Computed values

r2SCAN+rVV10 run on amorphous Al₂O₃ with 7.2×10¹⁴ OH/cm², isopropoxodimethylaluminium adsorbed on a full inhibitor layer of acetic acid (bound by AcOH + OH* → C2H3O2* + H2O; 5.4 per nm²), less one molecule per cell,, A = 1.11 nm² per cell (remark: one patch of a glass that a learned potential made; the reference layer relaxed to a lower form; the slab has a lower form) finished: shortest Al–O distance between the molecule and an inhibitor (Al in the molecule, O in the inhibitor) = 1.90 Å, elevation of the precursor's Al above the highest non-hydrogen atom of the undisturbed layer = -0.6 Å, net Bader charge of the adsorbed molecule = 0.03 e
r2SCAN+rVV10 run on Ru(0001) (clean surface), trimethylaluminium adsorbed on a full inhibitor layer of acetic acid (bound by AcOH → C2H3O2* + ½ H2; 7.6 per nm²), A = 1.57 nm² per cell (remark: the inhibitors move aside, over an unknown barrier) finished: shortest Al–O distance between the molecule and an inhibitor (Al in the molecule, O in the inhibitor) = 1.88 Å, elevation of the precursor's Al above the highest non-hydrogen atom of the undisturbed layer = 1.9 Å, net Bader charge of the adsorbed molecule = 0.02 e